{"compound": "zinc-blende InAs", "space_group": "No. 216", "system": "point defect Mn_i", "method": "r²SCAN+rVV10", "r_min(Mn–As), charge state q = +2 [angstrom]": 2.60}